First-principles data

Si dangling bond back-bonded to three Si atoms near the Si2N2O/Si(001) interface, 1.0 Å into the Si from interface 2, total charge -1, reaction: Si-H + H in a bond of the channel → bare Si + H2 by r2SCAN + harmonic transition-state theory (remark: one path at one site in one model; the bonds that change differ from those named; only H's modes are counted, with one too many at the saddle; no tunnelling; the same calculation in HSE06 missed its lab check) → factor by which the forward reaction is faster with hydrogen than with deuterium at 125 °C 1.2, factor by which the forward reaction is faster with hydrogen than with deuterium at 400 °C 1.1
Si2=N• dangling bond near the Si4O5N2/Si(001) interface, 4.6 Å into the amorphous Si4O5N2 from interface 2, total charge 0, reaction: N-H → bare N + H on a nearby anion by r2SCAN + harmonic transition-state theory (remark: one path at one site in one model; only H's modes are counted; no tunnelling; not checked against measurements) → factor by which the forward reaction is faster with hydrogen than with deuterium at 125 °C 3.3, factor by which the forward reaction is faster with hydrogen than with deuterium at 400 °C 2.2, reverse H/D kinetic isotope effect at 125 °C 3.5, reverse H/D kinetic isotope effect at 400 °C 2.3
V_O near the a-HfO2/a-InGaZnO4 interface, 2.6 Å into the amorphous InGaZnO4 from interface 2, total charge 0, reaction: the O vacancy + H2 → 2 H on its cations by r2SCAN + harmonic transition-state theory (remark: one path at one site in one model; only H's modes are counted; no tunnelling; not checked against measurements) → factor by which the forward reaction is faster with hydrogen than with deuterium at 125 °C 3.7, factor by which the forward reaction is faster with hydrogen than with deuterium at 400 °C 2.5, reverse H/D kinetic isotope effect at 125 °C 1.6, reverse H/D kinetic isotope effect at 400 °C 1.5
V_O near the a-HfO2/a-InGaZn4O7 interface, 6.7 Å into the amorphous InGaZn4O7 from interface 1, total charge +1, reaction: H in the O vacancy → the vacancy + H on a nearby anion by r2SCAN + harmonic transition-state theory (remark: one path at one site in one model; only H's modes are counted; no tunnelling; not checked against measurements) → factor by which the forward reaction is faster with hydrogen than with deuterium at 125 °C 2.1, factor by which the forward reaction is faster with hydrogen than with deuterium at 400 °C 1.7
oxygen vacancy (V_O) in the vicinity of the β-Ga2O3(-201)/amorphous Al2O3 interface, 5.0 Å into the amorphous Al2O3 from interface 1, total charge +1, reaction: H in the O vacancy → the vacancy + H on a nearby anion by r2SCAN + harmonic transition-state theory (remark: one path at one site in one model; the reactants have a lower arrangement; only H's modes are counted; no tunnelling; not checked against measurements) → factor by which the forward reaction is faster with hydrogen than with deuterium at 125 °C 1.8, factor by which the forward reaction is faster with hydrogen than with deuterium at 400 °C 1.5
an O vacancy near the interface of amorphous Al2O3 on amorphous InGa3Zn2O8, 6.7 Å into the amorphous InGa3Zn2O8 from interface 2, total charge +1, reaction: H in the O vacancy → the vacancy + H on a nearby anion by r2SCAN + harmonic transition-state theory (remark: one path at one site in one model; an end point may not be fully relaxed; more than one step, with one saddle converged; only H's modes are counted; no tunnelling; not checked against measurements) → factor by which the forward reaction is faster with hydrogen than with deuterium at 125 °C 1.7, factor by which the forward reaction is faster with hydrogen than with deuterium at 400 °C 1.5
V_O near the a-Al2O3/a-InGaZnO4 interface, 1.4 Å into the amorphous Al2O3 from interface 2, total charge +1, reaction: H in the O vacancy → the vacancy + H on a nearby anion by r2SCAN + harmonic transition-state theory (remark: one path at one site in one model; only H's modes are counted; no tunnelling; not checked against measurements) → factor by which the forward reaction is faster with hydrogen than with deuterium at 125 °C 2.1, factor by which the forward reaction is faster with hydrogen than with deuterium at 400 °C 1.7
Ga DB (As_2O back-bonded) near Al2O3/In0.5Ga0.5As(001) with cation termination, 0.5 Å into the In0.5Ga0.5As from interface 1, the upper cation-terminated (001) face of In0.5Ga0.5As against Al2O3, total charge +1, reaction: Ga-H + H in a bond of the channel → bare Ga + H2 by r2SCAN + harmonic transition-state theory (remark: one path at one site in one model; the bonds that change differ from those named; the reactants have a lower arrangement; only H's modes are counted; no tunnelling; not checked against measurements) → factor by which the forward reaction is faster with hydrogen than with deuterium at 125 °C 1.9, factor by which the forward reaction is faster with hydrogen than with deuterium at 400 °C 1.7
an O vacancy near the interface of Al2O3 on GaN(0001), 4.7 Å into the amorphous Al2O3 from interface 2, the N face, (000-1), of GaN against Al2O3, total charge +1, reaction: H in the O vacancy → the vacancy + H on a nearby anion by r2SCAN + harmonic transition-state theory (remark: one path at one site in one model; only H's modes are counted; no tunnelling; not checked against measurements) → factor by which the forward reaction is faster with hydrogen than with deuterium at 125 °C 1.4, factor by which the forward reaction is faster with hydrogen than with deuterium at 400 °C 1.4, reverse H/D kinetic isotope effect at 125 °C 3.7, reverse H/D kinetic isotope effect at 400 °C 2.3
silicon dangling bond with two O back-bonds and one Si back-bond near the SiO2/Si(001) interface (model no. 2), 0.9 Å into the amorphous SiO2 from interface 1, total charge 0, reaction: Si-H → H in one of that atom's back bonds by r2SCAN + harmonic transition-state theory (remark: one path at one site in one model; the bonds that change differ from those named; only H's modes are counted; no tunnelling; the same calculation in HSE06 missed its lab check) → factor by which the forward reaction is faster with hydrogen than with deuterium at 125 °C 1.7, factor by which the forward reaction is faster with hydrogen than with deuterium at 400 °C 1.5, reverse H/D kinetic isotope effect at 125 °C 1.4, reverse H/D kinetic isotope effect at 400 °C 1.4
an N dangling bond (backed by two Si) near the interface of Si3N4 on Si(001), 1.6 Å into the amorphous Si3N4 from interface 1, total charge 0, reaction: N-H + H′2 → N-H′ + HH′ by r2SCAN + harmonic transition-state theory (remark: one path at one site in one model; more than one step, with one saddle converged; only H's modes are counted; no tunnelling; not checked against measurements) → factor by which the forward reaction is faster with hydrogen than with deuterium at 125 °C 2.8, factor by which the forward reaction is faster with hydrogen than with deuterium at 400 °C 2.3, reverse H/D kinetic isotope effect at 125 °C 2.8, reverse H/D kinetic isotope effect at 400 °C 2.3
O vacancy near the interface in Hf0.5Zr0.5O2/SiO2/Si(001), 0.1 Å into the amorphous Hf0.5Zr0.5O2 from interface 2, the first interface of SiO2 with Hf0.5Zr0.5O2, total charge +1, reaction: H in the O vacancy → the vacancy + H on a nearby anion by r2SCAN + harmonic transition-state theory (remark: one path at one site in one model; only H's modes are counted, with one too many at the saddle; no tunnelling; not checked against measurements) → factor by which the forward reaction is faster with hydrogen than with deuterium at 125 °C 1.2, factor by which the forward reaction is faster with hydrogen than with deuterium at 400 °C 1.1
Si dangling bond (backed by two O and one Ge) near the interface of SiO2 on Ge(001), 1.1 Å into the amorphous SiO2 from interface 2, total charge +1, reaction: Si-H + H on an anion → bare Si + H2 by r2SCAN + harmonic transition-state theory (remark: one path at one site in one model; the bonds that change differ from those named; the reactants have a lower arrangement; only H's modes are counted, with one too many at the saddle; no tunnelling; the same calculation in HSE06 missed its lab check) → factor by which the forward reaction is faster with hydrogen than with deuterium at 125 °C 3.6, factor by which the forward reaction is faster with hydrogen than with deuterium at 400 °C 1.9
silicon dangling bond backed by one germanium, one oxygen and one silicon atom near the interface of HfO2/SiO2 on Si0.75Ge0.25(001) strained to the silicon lattice, 0.6 Å into the Si0.75Ge0.25 from interface 1, the upper (001) face of Si0.75Ge0.25 against SiO2, total charge 0, reaction: Si-H + H′2 → Si-H′ + HH′ by r2SCAN + harmonic transition-state theory (remark: one path at one site in one model; more than one step, with one saddle converged; only H's modes are counted; no tunnelling; the same calculation in HSE06 missed its lab check) → factor by which the forward reaction is faster with hydrogen than with deuterium at 125 °C 2.4, factor by which the forward reaction is faster with hydrogen than with deuterium at 400 °C 2.1, reverse H/D kinetic isotope effect at 125 °C 2.2, reverse H/D kinetic isotope effect at 400 °C 2.1
an O vacancy near the interface of SiO2 on the polar faces of 4H-SiC, 5.2 Å into the amorphous SiO2 from interface 1, the Si face, (0001), of 4H-SiC against SiO2, total charge 0, reaction: Si-Si + HF → Si-F + H-Si by r2SCAN + harmonic transition-state theory (remark: one path at one site in one model; only H's modes are counted, with one too many at the saddle; no tunnelling; not checked against measurements) → factor by which the forward reaction is faster with hydrogen than with deuterium at 125 °C 2.6, factor by which the forward reaction is faster with hydrogen than with deuterium at 400 °C 1.7, reverse H/D kinetic isotope effect at 125 °C 1.7, reverse H/D kinetic isotope effect at 400 °C 1.3
an O vacancy near the interface of amorphous SiO2 on amorphous InGaZnO4 (model 2), 0.5 Å into the amorphous SiO2 from interface 2, total charge +1, reaction: H in the O vacancy → the vacancy + H on a nearby anion by r2SCAN + harmonic transition-state theory (remark: one path at one site in one model; only H's modes are counted, with one too many at the saddle; no tunnelling; not checked against measurements) → factor by which the forward reaction is faster with hydrogen than with deuterium at 125 °C 1.3, factor by which the forward reaction is faster with hydrogen than with deuterium at 400 °C 1.1
V_O near the a-ZrO2/a-Al2O3 interface, 0.1 Å into the amorphous Al2O3 from interface 1, total charge +1, reaction: H in the O vacancy → the vacancy + H on a nearby anion by r2SCAN + harmonic transition-state theory (remark: one path at one site in one model; only H's modes are counted; no tunnelling; not checked against measurements) → factor by which the forward reaction is faster with hydrogen than with deuterium at 125 °C 1.6, factor by which the forward reaction is faster with hydrogen than with deuterium at 400 °C 1.5
dangling bond on an N atom bonded to two Si, near Si3N4/polar-Al0.25Ga0.75N interfaces, 3.3 Å into the amorphous Si3N4 from interface 2, the N face, (000-1), of Al0.25Ga0.75N against Si3N4, total charge 0, reaction: N• + H2 → N-H + H by r2SCAN + harmonic transition-state theory (remark: one path at one site in one model; the released atom ends up bonded, not free; more than one step, with one saddle converged; the reactants have a lower arrangement; only H's modes are counted; no tunnelling; not checked against measurements) → factor by which the forward reaction is faster with hydrogen than with deuterium at 125 °C 3.7, factor by which the forward reaction is faster with hydrogen than with deuterium at 400 °C 2.5
a Si dangling bond (backed by three Si) near the interface of Al2O3 on Si(001), 0.9 Å into the Si from interface 1, the upper (001) face of Si against Al2O3, total charge 0, reaction: Si• + H2 → Si-H + H by r2SCAN + harmonic transition-state theory (remark: one path at one site in one model; the bonds that change differ from those named; the released atom ends up bonded, not free; only H's modes are counted; no tunnelling; the same calculation in HSE06 missed its lab check) → factor by which the forward reaction is faster with hydrogen than with deuterium at 125 °C 3.8, factor by which the forward reaction is faster with hydrogen than with deuterium at 400 °C 2.6, reverse H/D kinetic isotope effect at 125 °C 3.9, reverse H/D kinetic isotope effect at 400 °C 2.3
regular O atom near the interface of amorphous SiO2 on β-Ga2O3(-201), 1.3 Å into the amorphous SiO2 from interface 2, total charge +1, reaction: among the atoms of O-H, a step that breaks Ga-O, Ga-O and O-H and forms O-H by r2SCAN + harmonic transition-state theory (remark: one path at one site in one model; a more direct path may be much lower; only H's modes are counted; no tunnelling; not checked against measurements) → factor by which the forward reaction is faster with hydrogen than with deuterium at 125 °C 3.6, factor by which the forward reaction is faster with hydrogen than with deuterium at 400 °C 2.3
V_O near the a-HfO2/a-SiO2 interface, 0.3 Å into the amorphous HfO2 from interface 1, total charge +1, reaction: H in the O vacancy → the vacancy + H on a nearby anion by r2SCAN + harmonic transition-state theory (remark: one path at one site in one model; only H's modes are counted, with one too many at the saddle; no tunnelling; not checked against measurements) → factor by which the forward reaction is faster with hydrogen than with deuterium at 125 °C 1.4, factor by which the forward reaction is faster with hydrogen than with deuterium at 400 °C 1.2
near-interface O vacancy in GeO2/Ge(001), 0.6 Å into the amorphous GeO2 from interface 1, total charge 0, reaction: Ge-Ge + H2O → Ge-OH + H-Ge by r2SCAN + harmonic transition-state theory (remark: one path at one site in one model; an end point may not be fully relaxed; may include a change elsewhere in the stack; the path dips below its start; only H's modes are counted, with one too many at the saddle; no tunnelling; not checked against measurements) → factor by which the forward reaction is faster with hydrogen than with deuterium at 125 °C 1.2, factor by which the forward reaction is faster with hydrogen than with deuterium at 400 °C 1.1
O vacancy near the interface between amorphous Al2O3 and bixbyite In2O3(001), Al2O3 on top, 2.4 Å into the bixbyite In2O3 from interface 1, total charge +2, reaction: H in the O vacancy + H on a nearby anion → the vacancy + H2 by r2SCAN + harmonic transition-state theory (remark: one path at one site in one model; the reactants have a lower arrangement; only H's modes are counted; no tunnelling; not checked against measurements) → factor by which the forward reaction is faster with hydrogen than with deuterium at 125 °C 2.8, factor by which the forward reaction is faster with hydrogen than with deuterium at 400 °C 2.1
V_O near the a-Al2O3/a-In3GaZn2O8 interface, 0.6 Å into the amorphous In3GaZn2O8 from interface 2, total charge +1, reaction: H in the O vacancy → the vacancy + H on a nearby anion by r2SCAN + harmonic transition-state theory (remark: one path at one site in one model; only H's modes are counted; no tunnelling; not checked against measurements) → factor by which the forward reaction is faster with hydrogen than with deuterium at 125 °C 2.0, factor by which the forward reaction is faster with hydrogen than with deuterium at 400 °C 1.6
an S vacancy near the interface of amorphous SiO2 on monolayer MoS2, 1.5 Å into the monolayer MoS2 from interface 1, total charge 0, reaction: the S vacancy + H2 → 2 H on its cations by r2SCAN+rVV10 + harmonic transition-state theory (remark: one path at one site in one model; a lower spin state wasn't relaxed; only H's modes are counted; no tunnelling; not checked against measurements) → factor by which the forward reaction is faster with hydrogen than with deuterium at 125 °C 1.4, factor by which the forward reaction is faster with hydrogen than with deuterium at 400 °C 1.5, reverse H/D kinetic isotope effect at 125 °C 1.0, reverse H/D kinetic isotope effect at 400 °C 1.0
V_O near the a-HfO2/a-Al2O3 interface, 0.1 Å into the amorphous Al2O3 from interface 1, total charge +2, reaction: H in the O vacancy + H on a nearby anion → the vacancy + H2 by r2SCAN + harmonic transition-state theory (remark: one path at one site in one model; only H's modes are counted; no tunnelling; not checked against measurements) → factor by which the forward reaction is faster with hydrogen than with deuterium at 125 °C 3.1, factor by which the forward reaction is faster with hydrogen than with deuterium at 400 °C 2.1, reverse H/D kinetic isotope effect at 125 °C 1.9, reverse H/D kinetic isotope effect at 400 °C 1.8
threefold-coordinated As atom (two Ga neighbors, one Al neighbor, one dangling bond) near the Al2O3/As-terminated GaAs(001) interface, 1.0 Å into the GaAs from interface 2, the lower As-terminated (001) face of GaAs against Al2O3, total charge +1, reaction: among the atoms of As-H + H in a bond of the channel, a step that breaks As-Al and As-H and forms As-H and Ga-As by r2SCAN + harmonic transition-state theory (remark: one path at one site in one model; a more direct path may be much lower; only H's modes are counted; no tunnelling; not checked against measurements) → factor by which the forward reaction is faster with hydrogen than with deuterium at 125 °C 2.3, factor by which the forward reaction is faster with hydrogen than with deuterium at 400 °C 1.8, reverse H/D kinetic isotope effect at 125 °C 2.7, reverse H/D kinetic isotope effect at 400 °C 1.9
Si₂O≡Si• defect at the SiO2/Si0.75Ge0.25(001) interface, Si0.75Ge0.25 pseudomorphic to Si, 0.7 Å into the Si0.75Ge0.25 from interface 2, total charge 0, reaction: Si-H + HF → Si-F + H2 by r2SCAN + harmonic transition-state theory (remark: one path at one site in one model; an end point may not be fully relaxed; only H's modes are counted; no tunnelling; not checked against measurements) → factor by which the forward reaction is faster with hydrogen than with deuterium at 125 °C 3.1, factor by which the forward reaction is faster with hydrogen than with deuterium at 400 °C 2.2
regular network O atom close to the interface of amorphous Al2O3 on amorphous InGaZn4O7, 1.9 Å into the amorphous Al2O3 from interface 1, total charge +1, reaction: O-H → H on another O, sought towards the channel's middle by r2SCAN + harmonic transition-state theory (remark: one path at one site in one model; only H's modes are counted; no tunnelling; not checked against measurements) → factor by which the forward reaction is faster with hydrogen than with deuterium at 125 °C 3.1, factor by which the forward reaction is faster with hydrogen than with deuterium at 400 °C 2.2
dangling bond of N3≡Si• type near the Si3N4 interface with both polar faces of GaN, 1.0 Å into the amorphous Si3N4 from interface 2, the N face, (000-1), of GaN against Si3N4, total charge +1, reaction: Si-H + H on an anion → bare Si + H2 by r2SCAN + harmonic transition-state theory (remark: one path at one site in one model; the bonds that change differ from those named; only H's modes are counted, with one too many at the saddle; no tunnelling; not checked against measurements) → factor by which the forward reaction is faster with hydrogen than with deuterium at 125 °C 2.3, factor by which the forward reaction is faster with hydrogen than with deuterium at 400 °C 1.4, reverse H/D kinetic isotope effect at 125 °C 1.0, reverse H/D kinetic isotope effect at 400 °C 1.1
Si•(Si₂Ge) dangling bond near the HfO2/SiO2/Si0.5Ge0.5(001) interface with the Si0.5Ge0.5 held to the Si in-plane lattice, 0.5 Å into the Si0.5Ge0.5 from interface 1, the upper (001) face of Si0.5Ge0.5 against SiO2, total charge 0, reaction: Si• + H2 → Si-H + H by r2SCAN + harmonic transition-state theory (remark: one path at one site in one model; the bonds that change differ from those named; the released atom ends up bonded, not free; only H's modes are counted; no tunnelling; the same calculation in HSE06 missed its lab check) → factor by which the forward reaction is faster with hydrogen than with deuterium at 125 °C 4.8, factor by which the forward reaction is faster with hydrogen than with deuterium at 400 °C 2.8, reverse H/D kinetic isotope effect at 125 °C 3.9, reverse H/D kinetic isotope effect at 400 °C 2.2
a regular O atom near the interface of HfO2/SiO2 on Si(001), 1.0 Å into the amorphous SiO2 from interface 1, the upper (001) face of Si against SiO2, total charge +1, reaction: H in a bond of the channel → H on the interface's O by r2SCAN + harmonic transition-state theory (remark: one path at one site in one model; the reactants have a lower arrangement; only H's modes are counted; no tunnelling; not checked against measurements) → factor by which the forward reaction is faster with hydrogen than with deuterium at 125 °C 2.5, factor by which the forward reaction is faster with hydrogen than with deuterium at 400 °C 1.8